Na$_{3}$Cl$_{2}$Br (space group No. 139), ε$_{biax}$ = +2% in the (110) plane by PW91 → volume 26 Å^3/atom